When orthorhombic HgMg4Se4Te (space group Imm2, orthorhombic) is calculated with DFT (PBEsol), the formation energy is -0.9 eV per atom.